Simulation summary

When oxygen vacancy (V_O) close to the interface between amorphous Al2O3 and amorphous InGa3Zn2O8 (0.7 Å from interface 1 on the amorphous Al2O3 side) is calculated with r2SCAN (remark: one site in one model; shallow levels aren't counted; a lower structure may be missing), the Fermi-level-independent charge state in the band gap of amorphous InGa3Zn2O8 is 2 e. We ran HISS on V_O–Cl complex near the a-HfO2/a-InGa3Zn2O8 interface (0.2 Å from interface 1 on the amorphous HfO2 side) (remark: one site in one model; shallow levels aren't counted) and found that its Fermi-level-independent charge state in the band gap of amorphous InGa3Zn2O8 is 1 e.